DFT results

Cu(hfac)(cod) adsorbed on Al-terminated θ-CuAl2(001) precovered with 21.9 Cu per nm², 1.83 nm² cell, cod: 1,5-cyclooctadiene, hfac: hexafluoroacetylacetonate by rev-vdW-DF2 (remark: the surface itself rearranges; the layer rearranges into a lower form than its reference; an adsorbed state may be short-lived; it may split as it lands; the layer is metastable) -> shortest Cu_ads–Cu_surf distance 2.52 Å, shortest O–Cu bond length between adsorbate and surface 2.08 Å, shortest C–Cu bond length between adsorbate and surface 2.23 Å, longest C-C bond length in the adsorbate 1.55 Å, longest Cu-C bond length in the adsorbate 2.25 Å, longest O-C bond length in the adsorbate 1.27 Å